Q: What does RPBE//rev-vdW-DF2 give for the reaction Ir(hfac)(CO)* → Ir(hfac)* + CO* on Ir(111) (hfac: hexafluoroacetylacetonate) (remark: this method puts whole depositions too far uphill)?
A: The reaction energy with each species adsorbed separately is -1.31 eV.

Q: What does HSE06 give for a Ga atom (bonded to 4 N at 1.89 to 2.33 Å and 1 H at 1.94 Å; bonded to the added H; 1.7 Å into the Al0.25Ga0.75N from the interface at the N face (000-1) of GaN) at interstitial H (charge +1; 0.2 Å into the GaN from the interface at the N face (000-1) of GaN) in a stack of pseudomorphic Al0.25Ga0.75N on GaN(0001) (remark: one small model of the interface; the alloy is an ordered stand-in)?
A: The IAO partial charge on Ga in the ground state is 0.85 e.

Task: estimate the r2SCAN result for interstitial Cl in Rh [Fm-3m] (most stable site, Cl next to 6 Rh, Cl taken from Cl2 gas) (remark: not checked against measurements; the small cell strains the interstitial, raising its energy).
Answer: E_sol (no ZPE) 5.27 eV and zero-point-corrected energy of solution ΔE_sol 5.33 eV

Task: estimate the ωB97M-V//ωB97X-D3(BJ) result for the gas-phase dissociation SiH3(OAc)⁻ → SiH3⁻ + OAc (remark: not checked against measurements; the ion is at best metastable).
Answer: dissociation energy D_0 2.94 eV

Q: What does ωB97M-V/SMD//B3LYP-D4 with 12 explicit outer waters and a learned potential's vibrations give for the aqueous conversion of [Sb(OH)2(H2O)2]⁺ (seesaw, singlet) to [Sb(OH)2(H2O)3]⁺ (square pyramidal, singlet) (balanced with H2O(l)) (remark: not checked against measurements; unsure by about 10 kJ/mol)?
A: The standard ΔG at 25 °C is 14.0 kJ mol⁻¹.

Q: What does rev-vdW-DF2//r2SCAN+rVV10 give for SiHCl3 adsorbed on amorphous SiO2 film surface with an areal OH density of 4.1/nm² (in-plane cell area 1.45 nm²) (remark: not checked against measurements; one patch of a glass that a learned potential made; the slab has a lower form)?
A: The molecular adsorption energy, E(surface + molecule) − E(surface) − E(molecule) is -0.58 eV.

Q: What does r2SCAN+rVV10 with HSE06 band edges give for a Re-on-Ge substitution in rhombohedral germanium telluride (remark: a charge may not be stable; such peaks were too low in GaN; this method missed its lab check on levels)?
A: The emission maximum assuming radiative electron capture by a center of charge +1 is 0.33 eV.

Q: What does ωB97M-V//ωB97X-D3(BJ) give for the gas-phase dissociative ionization e⁻ + Nb(SH)5 → Nb(SH)4⁺ + SH + 2 e⁻ (remark: not checked against measurements)?
A: The thermochemical threshold at 0 K is 9.28 eV.

Task: estimate the r2SCAN molecular dynamics result for one impact of a neutral 25 eV O atom on clean Cu(111) surface (impact along the surface normal, target point offset 0.1 Å from the highest Cu, initial lateral distances 0.10 Å to top Cu and 1.36 Å to subsurface Cu (2.1 Å deep), substrate temperature 0 K, depths referenced to the highest host atom, positive inward) (remark: one trajectory, not a mean).
Answer: kinetic energy carried by the projectile 24.8 fs into the trajectory 9.46 eV

Task: estimate the r2SCAN+rVV10//rev-vdW-DF2 result for HI adsorbed on the Al/Sc-terminated Al3Sc(111) surface (remark: the same calculation in rev-vdW-DF2 missed its lab check).
Answer: E_ad (negative = bound) -0.53 eV

Q: What does harmonic transition-state theory on r2SCAN+rVV10//rev-vdW-DF2 give for the reaction C2H5* → C2H4* + H* on Si-terminated MnP-type RhSi(011) (axes b < a < c) (remark: the same calculation in rev-vdW-DF2 missed its lab check on barriers)?
A: The decadic logarithm of the forward rate coefficient in s⁻¹ at 200 °C is -0.6, the decadic logarithm of the forward rate coefficient in s⁻¹ at 300 °C is 1.7, the decadic logarithm of the forward rate coefficient in s⁻¹ at 400 °C is 3.3 and the log10 of the backward rate constant in site⁻¹ s⁻¹ at 300 °C and unit coverages is 7.1.

Q: What does r2SCAN on HSE06 geometries give for Si on Hf's site in monoclinic HfO2 [P21/c] (charge -1, spin 1/2, about C1 symmetry, nucleus: O with 1 Si at 1.70 Å and 2 Hf at 2.13 Å, 1.7 Å from the atom with the most spin)?
A: The electric quadrupole interaction constant eQV_zz/h of O-17 is 2.40 MHz and the ∫(ρ↑ − ρ↓) dV over the atom's Voronoi cell is 0.044 electrons.

Task: estimate the RPBE//rev-vdW-DF2 result for the reaction Co(iPr-amd)* → Co* + iPr-amd* on Co(0001) (iPr-amd: N,N'-diisopropylacetamidinate).
Answer: E_a from the adsorbed reactant 0.85 eV

Task: estimate the HSE06 on r2SCAN geometries result for slip by [001] on (110) in titanium dioxide [P4_2/mnm, #136] (interlayer distance across the slip plane: 0.71 Å) (remark: not checked against measurements).
Answer: γ_usf with in-plane atomic positions held fixed and relaxation along the plane normal 1271 mJ/m²

Task: estimate the ωB97M-V with measured sublimation enthalpies result for the reaction MoBr4(g) + 1/2 Si2H6(g) → Mo(s) + SiBr4(g) + 3/2 H2(g) (remark: this method missed its lab check).
Answer: ΔH_r at 298 K -3.37 eV

Task: estimate the r2SCAN result for GaN:S (P6_3mc, N_S = 6.1×10²⁰ cm⁻³, substitutional on 1.39% of the N sublattice) (neutral dopants in a periodic supercell, undoped r2SCAN lattice parameters, without SOC) (remark: the same calculation in HSE06 missed its lab check).
Answer: calculated E_g(charged) − E_g(neutral) for the undoped host with as many extra electrons in jellium -0.012 eV, blue shift of the absorption edge of the undoped host at the same electron concentration in jellium 1.079 eV, conductivity effective mass of the undoped host with an equal electron concentration in jellium 0.370 mₑ and Drude plasma frequency of the pristine host with the same electron concentration and a uniform compensating background 1.51 eV

Q: What does r2SCAN-D4//ωB97X-D3(BJ) give for the gas-phase dissociative ionization e⁻ + Nb(NtBu)(OH) → Nb(NtBu)⁺ + OH + 2 e⁻ (remark: not checked against measurements; a ground state's spin is unsure)?
A: The thermochemical threshold at 0 K is 11.21 eV.

Q: What does r2SCAN give for O trapped at a vacancy of C in tantalum carbide [Fm-3m, #225] (remark: not checked against measurements)?
A: The base-10 logarithm of the number of vacancies per host atom needed to bind half of the oxygen atoms at 100 °C is -68.2, the base-10 logarithm of the number of vacancies per host atom needed to bind half of the oxygen atoms at 400 °C is -37.9 and the base-10 logarithm of the number of vacancies per host atom needed to bind half of the oxygen atoms at 800 °C is -23.9.

Task: estimate the PBE0-D3(BJ) on r2SCAN+rVV10 geometries result for one NO molecule in CH2-bridged OSG (SiCOH) with CH2 at 25% of the bridging sites (modeled as Si32C16O48H32) (bottleneck in one amorphous cell, ringed by 8 Si, 2 C and 6 O atoms, centred 1.35 Å from the closest atom of the unperturbed matrix, shortest contact d(O–H) = 2.33 Å) (remark: not checked against measurements; the glass is a bond-switching model; the search can miss sites where the gas takes an electron or reacts).
Answer: energy barrier for permeation from the gas phase to the highest saddle point on the most favourable path through the glass 0.46 eV

Task: estimate the LAK on r2SCAN geometries result for a Ga atom (neighbours O at 1.75, 1.78 and 1.82 Å; nearest metal Ga at 3.01 Å; 2.43 Å from the defect) at an O vacancy (charge +2; the missing O was bonded to 2 Ga and 2 Zn; nearest metals Ga at 2.2 Å, Ga at 2.4 Å, Zn at 2.5 Å, Zn at 2.7 Å and Ga at 3.0 Å) in gallium zinc oxide (amorphous, 5 Ga per 1 Zn) (remark: such values missed their lab check; a learned potential made the glass; includes a lasting rearrangement of the glass).
Answer: C_Q (e²qQ/h) of ⁷¹Ga 59.4 MHz and quadrupole asymmetry parameter η 0.49

Task: estimate the ωB97M-V//ωB97X-D3(BJ) result for gaseous Ga(MeCp) (name: (methylcyclopentadienyl)gallium) (remark: not checked against measurements).
Answer: VIE 8.42 eV and IP_ad 7.83 eV

Q: What does rev-vdW-DF2 give for SiHI2 adsorbed on Si-terminated ZrSi2(021) (axes c < a < b)?
A: The shortest Si(adsorbate)–Si(surface) bond length is 2.32 angstrom, the shortest Si–Zr bond length between adsorbate and surface is 2.99 angstrom, the shortest H–Zr bond length between adsorbate and surface is 2.16 angstrom, the internal I-Si bond length of the adsorbate is 2.47 angstrom and the internal Si-H bond length of the adsorbate is 1.56 angstrom.

Q: What does rev-vdW-DF2 give for SiH3OCH3 on Si-terminated NbSi2(10-12) (remark: some starts fell apart, so it may be short-lived)?
A: The shortest O–Si bond length between adsorbate and surface is 1.90 angstrom, the shortest Si(adsorbate)–Si(surface) bond length is 2.57 angstrom, the shortest Si–Nb bond length between adsorbate and surface is 2.61 angstrom, the shortest H–Nb bond length between adsorbate and surface is 1.90 angstrom, the internal C-H bond length of the adsorbate is 1.10 angstrom and the internal C-O bond length of the adsorbate is 1.45 angstrom.

Q: What does r2SCAN give for V_{Zn}-mediated Ti_{Zn} diffusion in wurtzite zinc oxide (path: the lowest for long-range travel within one plane, charge 0) (remark: a rival form or path lies close; not checked against measurements)?
A: The ΔP_min, lowest principal value of the transition-state elastic dipole tensor less the orientational average of the ground-state one (P > 0 for expansion) is -16.0 eV, the intermediate principal value of the saddle-point elastic dipole tensor relative to the orientation-averaged ground state (positive = expansive) is -5.5 eV and the largest eigenvalue of ΔP_ij = P_ij(saddle) − ⟨P_ij(ground state)⟩ averaged over orientations (positive for lattice expansion) is -3.8 eV.

Task: estimate the optB88-vdW//rev-vdW-DF2 result for the reaction dmap* → CH3N(CH3)CH2CH(CH2)O* + H* on Al-terminated θ-CuAl2(001) (dmap: 1-dimethylamino-2-propoxide) (remark: not checked against measurements; the surface itself rearranges).
Answer: reaction energy with each species adsorbed separately 0.15 eV

Task: estimate the r2SCAN+rVV10 result for SiMe3Cl adsorbed on TiN(111), with a full layer of NH in the places of the next N (coverage 1.08 per nm², intact) (remark: an idealized termination).
Answer: surface deformation energy 0.03 eV, adsorbate contribution to the deformation energy 0.00 eV, interaction energy of adsorbate and substrate frozen in their adsorbed geometries -0.50 eV and non-local van der Waals contribution to the adsorption energy -0.35 eV

Q: What does rev-vdW-DF2//r2SCAN+rVV10 give for MoCl5 adsorbed on bare C54-phase TiSi2(001) (in-plane cell area 1.57 nm²) (remark: not checked against measurements; the slab has a lower form)?
A: The molecular adsorption energy, E(surface + molecule) − E(surface) − E(molecule) is -7.02 eV.

Q: What does HSE06 on r2SCAN+rVV10 geometries give for GaN in the NaCl (B1) structure containing 12.5% magnesium and 12.5% hafnium on the metal sites (fully relaxed Ga36Mg6Hf6N48 supercell, one special quasi-random structure) (remark: the same calculation in r2SCAN+rVV10 missed its lab check)?
A: The relative energy (wurtzite phase = 0) is 550.6 meV per formula unit.

Q: What does rev-vdW-DF2 give for an adlayer of NO on Si-terminated HfSi(210) (axes b < c < a) (1.07 nm² cell) (remark: the surface itself rearranges; at best metastable in rev-vdW-DF2)?
A: The work function Φ at 9.4 nm⁻² is 6.22 eV, the adsorbate Bader charge, averaged over the adlayer, at 9.4 adsorbates/nm² is -1.77 e, the work function Φ at 10.3 nm⁻² is 6.25 eV and the adsorbate Bader charge, averaged over the adlayer, at 10.3 adsorbates/nm² is -1.67 e.

Q: What does r2SCAN+rVV10 give for an unsupported (101) nanosheet comprising 8 cationic layers of orthorhombic Pca21-ZrO2 (polar axis ∥ c, 1×2 cell (74 Å²), F⁻ added on the (+) face and O→F substitution on the (−) face, 1 each per cell) (remark: not checked against measurements)?
A: The effective coordination number (ECN) in cation layer 1, counting from the positively polarised face is 5.6, the effective coordination number (ECN) in cation layer 2, counting from the positively polarised face is 6.4, the effective coordination number (ECN) in cation layer 3, counting from the positively polarised face is 6.5, the effective coordination number (ECN) in cation layer 4, counting from the positively polarised face is 6.6, the effective coordination number (ECN) in cation layer 5, counting from the positively polarised face is 6.6 and the effective coordination number (ECN) in cation layer 6, counting from the positively polarised face is 6.7.

Task: estimate the r2SCAN+rVV10//rev-vdW-DF2 result for an overlayer of O atoms on ε-TaN(10-11) (N termination) (slab cell with a surface area of 1.12 nm²) (remark: not checked against measurements; the surface itself rearranges; lies above a mixture of thinner and denser layers in rev-vdW-DF2; may be far too high, as forms that rebuild the surface were set aside).
Answer: mean energy of formation per adsorbate from O2(g) at 13.4 per nm² -3.43 eV

Q: What does r2SCAN give for an oxygen divacancy in C-type yttrium oxide (ground-state structure at each charge state q) (remark: the supercell may bias an open shell's anisotropy; not checked against measurements)?
A: The minimum principal component of the elastic dipole tensor, charge state +1, Fermi level at the valence band maximum (positive for expansion) is -0.7 eV, the intermediate principal value of the elastic dipole tensor (positive = expansive) for charge state +1, Fermi level at the VBM is 2.6 eV and the maximum eigenvalue of the elastic dipole tensor P_ij for q = +1 and E_F = E_VBM (positive = expansive) is 3.0 eV.